Simulation summary

[DFT-PBEsol] AgGaPt2 (I4/mmm) (remark: without LO-TO splitting): top zone-centre optical mode = 209 cm-1
[DFT (r2SCAN)] In2SSnTe2 (P3m1) (remark: without LO-TO splitting): top zone-centre optical mode = 172 cm-1